Computed values

zirconium titanate (ZrTiO4) in I-4m2 was studied in PBE, where its cell volume per atom equals 13.2 Å³/atom.
Within HSE06, Al2NP in R3m ([1-100] axis strained uniaxially by +1%) is found to have a calculated VBM–CBM gap of 0.26 eV.
Within HSE06, a freestanding sheet of Mo2SeTe3 (+1% in-plane uniaxial strain perpendicular to the shortest lattice vector) is found to have a calculated lowest direct bandgap of 1.732 eV.
Within PET-OMat-S (machine-learned potential), barium iron tantalate (Ba2FeTaO6) in P4/mmm (remark: without LO-TO splitting) is found to have a top zone-centre optical mode of 690 1/cm.